Calculated properties

r²SCAN+rVV10 gives CsLaO2 (space group R-3m) a magnetic moment of 0.00 μ_B/atom.